Formula & Symmetry & System & Functional & Remark & Result \\
\hline
AgCu2 & Cm & zinc-for-copper substitution (site 3 of 6), sublattice concentration 1/24 & HSE & - & near-Fermi-level density of states (DOS, window half-width ≈ 0.4 eV) 0.234 states/eV per atom \\
Mn2CoNi12 & C2/m & - & r²SCAN & - & near-Fermi-level density of states (DOS, window half-width ≈ 0.4 eV) 0.965 states/eV per atom; spin polarization near EF -65.96 %; maximum spin magnetic moment on a single atom 3.518 μB; enthalpy of mixing ΔH_mix from the R-3m end members CoNi4 and MnNi4 -32.87 meV per atom \\
Ba2Pd6BSb & C2/m & neutral antisite boron on the palladium sublattice, periodic cell with 30 atoms & HSE & - & near-Fermi-level density of states (DOS, window half-width ≈ 0.4 eV) 0.349 states/eV per atom \\
CaPt4Ag & F-43m & - & r²SCAN & doubtful & near-Fermi-level density of states (DOS, window half-width ≈ 0.4 eV) 0.490 states/eV per atom \\
TaW5Mo3 & P-1 & - & HSEsol & - & near-Fermi-level density of states (DOS, window half-width ≈ 0.4 eV) 0.341 states/eV per atom \\
Sr2Mg2Ag3AuZn2 & C2 & - & r²SCAN & - & near-Fermi-level density of states (DOS, window half-width ≈ 0.4 eV) 0.458 states/eV per atom \\
BaAg2Al2 & P4/nmm & neutral silver monovacancy (4-fold site), periodic cell with 30 atoms & r²SCAN & - & near-Fermi-level density of states (DOS, window half-width ≈ 0.4 eV) 0.526 states/eV per atom \\
Ca8Sb5Te & I-4 & - & r2SCAN+SOC & - & near-Fermi-level density of states (DOS, window half-width ≈ 0.4 eV) 0.427 states/eV per atom \\
Pd12Zn3Bi & P4/mmm & neutral zinc monovacancy (site 1 of 2), periodic cell with 32 atoms & GGA-PBEsol & - & near-Fermi-level density of states (DOS, window half-width ≈ 0.4 eV) 0.788 states/eV per atom \\
Nb4GaC2 & R-3m & neutral niobium monovacancy (site 2 of 2), periodic cell with 28 atoms & GGA-PBEsol & - & near-Fermi-level density of states (DOS, window half-width ≈ 0.4 eV) 0.464 states/eV per atom \\
TiCoSi & P4/nmm & neutral antisite cobalt on the titanium sublattice, periodic cell with 24 atoms & DFT-LDA & - & near-Fermi-level density of states (DOS, window half-width ≈ 0.4 eV) 0.827 states/eV per atom; total spin magnetic moment of the cell 0.000 μB; maximum spin magnetic moment on a single atom 0.000 μB \\
MgSc2HfN4 & P2/m & neutral magnesium monovacancy, periodic cell with 32 atoms & GGA-PBEsol & - & near-Fermi-level density of states (DOS, window half-width ≈ 0.4 eV) 0.278 states/eV per atom \\
zirconium monogermanide (ZrGe) & C2/c & - & GGA-PBEsol & - & near-Fermi-level density of states (DOS, window half-width ≈ 0.4 eV) 0.367 states/eV per atom \\
Ba2YbReO6 & Fm-3m & nitrogen-for-oxygen substitution, sublattice concentration 1/24 & GGA-PBEsol & doubtful: the run may have ended in a false, metastable or unconverged electronic or spin state & near-Fermi-level density of states (DOS, window half-width ≈ 0.4 eV) 0.918 states/eV per atom \\
TiPd4Al3 & R-3m & neutral Al vacancy (site 2 of 2), 32-atom cell & r²SCAN & - & near-Fermi-level density of states (DOS, window half-width ≈ 0.4 eV) 0.510 states/eV per atom \\
Ni6Zn2C & Fm-3m & silver-for-zinc substitution, sublattice concentration 1/8 & WC & doubtful & near-Fermi-level density of states (DOS, window half-width ≈ 0.4 eV) 0.675 states/eV per atom \\